1. Sc2Zr (space group P63/mmc): r²SCAN density 4.11 g/cm³, cohesive energy 4.57 eV/atom, states at Fermi level 1.028 per eV per atom